Calculated properties

Formula & Space group & Theory & Result & experiment \\
\hline
monoclinic VO₂ & P2₁/c & r²SCAN & mass per unit volume 4.18 g/cm³; decomposition energy (negative if stable) 22 meV/atom; cohesive energy E_c 6.04 eV per atom & density 4.65 g/cm³ (monoclinic, X-ray density), cohesive energy 5.9241 eV per atom (monoclinic, 0 K) \\
tetragonal LiTmF₄ & P4/nbm & r²SCAN & mass per unit volume 6.21 g/cm³; decomposition energy (negative if stable) 20 meV/atom & - \\
orthorhombic TiTaNb & Pnma & r²SCAN & mass per unit volume 10.04 g/cm³; decomposition energy (negative if stable) 48 meV/atom; cohesive energy E_c 6.31 eV per atom; DOS at the Fermi level 1.42 per eV per atom & - \\
tetragonal Sr₂MnO₃Cl & P4/nmm & r²SCAN & mass per unit volume 4.74 g/cm³; decomposition energy (negative if stable) 8 meV/atom; cohesive energy E_c 5.12 eV per atom; DOS at the Fermi level 0.14 per eV per atom & - \\
Gd2Pd2Pb & P4/mbm & r²SCAN & mass per unit volume 10.66 g/cm³; decomposition energy (negative if stable) -45 meV/atom; cohesive energy E_c 4.66 eV per atom; DOS at the Fermi level 0.52 per eV per atom & - \\
cubic VF₃ & Fd-3m & r²SCAN & mass per unit volume 2.59 g/cm³; decomposition energy (negative if stable) 15 meV/atom; cohesive energy E_c 5.09 eV per atom & VF3 (R-3c): density 3.363 g/cm³ (292 K), cohesive energy 5.09 eV per atom (heats of formation) \\
Na2MgC4 & C2/m & r²SCAN & mass per unit volume 1.48 g/cm³; cohesive energy E_c 4.73 eV per atom & - \\
hexagonal CsTaTe₃ & P6₃/mmc & r²SCAN & mass per unit volume 6.19 g/cm³; decomposition energy (negative if stable) -67 meV/atom; cohesive energy E_c 3.84 eV per atom; DOS at the Fermi level 0.348 per eV per atom & - \\
tetragonal AgInI₄ & I-4 & r²SCAN & mass per unit volume 4.67 g/cm³; decomposition energy (negative if stable) -23 meV/atom; cohesive energy E_c 2.26 eV per atom & - \\
K2NiF4-type Sr₂HfO₄ & - & r2SCAN+rVV10 & mass per unit volume 6.57 g/cm³; decomposition energy (negative if stable) 29 meV/atom; cohesive energy E_c 6.63 eV per atom & - \\
triclinic Pb₂SnC₁₂F₆ & P1 & r2SCAN+rVV10 & mass per unit volume 5.10 g/cm³; decomposition energy (negative if stable) 30 meV/atom; cohesive energy E_c 6.18 eV per atom; DOS at the Fermi level 0.00 per eV per atom & - \\
tetragonal Ti₂S & P4/nmm & GGA-PBE & mass per unit volume 4.40 g/cm³; decomposition energy (negative if stable) 190 meV/atom; cohesive energy E_c 5.45 eV per atom; DOS at the Fermi level 0.68 per eV per atom & Ti2S (Pnnm): density 4.8 g/cm³ \\
arsenopyrite-type RhSb₂ & - & GGA-PBE & mass per unit volume 8.49 g/cm³; decomposition energy (negative if stable) -33 meV/atom; cohesive energy E_c 4.15 eV per atom; DOS at the Fermi level 0.04 per eV per atom & density 9 g/cm³ (X-ray) \\
rhombohedral Be₃GaAsTe₃ & R3m & r2SCAN+rVV10 & mass per unit volume 5.13 g/cm³; decomposition energy (negative if stable) 9 meV/atom; cohesive energy E_c 3.60 eV per atom & - \\
rhombohedral In(OH)₃ & R3c & r2SCAN+rVV10 & mass per unit volume 4.34 g/cm³; decomposition energy (negative if stable) 43 meV/atom; cohesive energy E_c 3.97 eV per atom & In(OH)3 (dzhalindite, Im-3): density 4.34 g/cm³ (X-ray density from cell) \\
monoclinic Rh₃Te₃BrCl₂ & C2/m & r2SCAN+rVV10 & mass per unit volume 6.48 g/cm³; decomposition energy (negative if stable) 2 meV/atom; cohesive energy E_c 3.88 eV per atom & - \\
CrB-type VB & - & r²SCAN & mass per unit volume 5.72 g/cm³; decomposition energy (negative if stable) -56 meV/atom; cohesive energy E_c 6.35 eV per atom; DOS at the Fermi level 0.28 per eV per atom & density 5.6 g/cm³ \\
orthorhombic ordered SrMnSb₀.₅As₁.₅ & Imm2 & r2SCAN+rVV10 & mass per unit volume 5.44 g/cm³ & - \\
hexagonal LiYAs & P6₃/mmc & GGA-PBE & mass per unit volume 4.92 g/cm³; decomposition energy (negative if stable) 53 meV/atom; cohesive energy E_c 3.91 eV per atom; DOS at the Fermi level 0.66 per eV per atom & - \\
tetragonal EuCuAs & I4₁md & r²SCAN & mass per unit volume 7.66 g/cm³; decomposition energy (negative if stable) 30 meV/atom; cohesive energy E_c 3.93 eV per atom; DOS at the Fermi level 0.63 per eV per atom & - \\
ThOTe & P4/nmm & r²SCAN & mass per unit volume 8.52 g/cm³; decomposition energy (negative if stable) -92 meV/atom; cohesive energy E_c 6.58 eV per atom & density 9.72 g/cm³ (PbFCl type, X-ray density, X-ray diffraction) \\
monoclinic KOs(PO₄)₂ & C2/m & r²SCAN & mass per unit volume 4.13 g/cm³; cohesive energy E_c 5.21 eV per atom & - \\
LiScHf2N4 & I-4m2 & r²SCAN & mass per unit volume 8.63 g/cm³; cohesive energy E_c 6.51 eV per atom; DOS at the Fermi level 0.05 per eV per atom & - \\
orthorhombic CaPtAl & Pnma & GGA-PBE & mass per unit volume 7.16 g/cm³; decomposition energy (negative if stable) -23 meV/atom; cohesive energy E_c 4.59 eV per atom; DOS at the Fermi level 0.47 per eV per atom & - \\
tetragonal BaScCo₄P₄ & P4/mmm & r²SCAN & mass per unit volume 5.91 g/cm³; decomposition energy (negative if stable) 17 meV/atom; cohesive energy E_c 4.76 eV per atom; DOS at the Fermi level 0.45 per eV per atom & - \\
CrCl3 & P63/mcm & r2SCAN+U & mass per unit volume 2.57 g/cm³; decomposition energy (negative if stable) 39 meV/atom & CrCl3 (hexagonal): density 2.87 g/cm³ (298 K) \\
trigonal ZrTi₂S₆ & P-31m & r2SCAN+rVV10 & mass per unit volume 3.41 g/cm³; decomposition energy (negative if stable) 18 meV/atom; cohesive energy E_c 5.40 eV per atom & - \\
orthorhombic LaMn₂B₆ & Immm & r²SCAN & mass per unit volume 5.99 g/cm³; decomposition energy (negative if stable) 30 meV/atom; cohesive energy E_c 5.81 eV per atom; DOS at the Fermi level 0.25 per eV per atom & - \\
NaFeF4 & R-3 & r²SCAN & mass per unit volume 3.27 g/cm³; decomposition energy (negative if stable) 24 meV/atom; cohesive energy E_c 4.29 eV per atom & NaFeF4 (NaNbO2F2 type, P21/c): density 3.28 g/cm³ (single crystal, measured density) \\
triclinic LiCuNbBr₇ & P1 & r2SCAN+rVV10 & mass per unit volume 4.49 g/cm³; decomposition energy (negative if stable) 47 meV/atom; cohesive energy E_c 3.27 eV per atom & - \\
orthorhombic Ce₃Co₂Ge₇ & Cmmm & r²SCAN & mass per unit volume 7.70 g/cm³; cohesive energy E_c 4.65 eV per atom; DOS at the Fermi level 0.844 per eV per atom & - \\
orthorhombic ScCoGa & Pnma & r²SCAN & mass per unit volume 6.06 g/cm³; decomposition energy (negative if stable) 37 meV/atom; cohesive energy E_c 4.34 eV per atom; DOS at the Fermi level 0.75 per eV per atom & - \\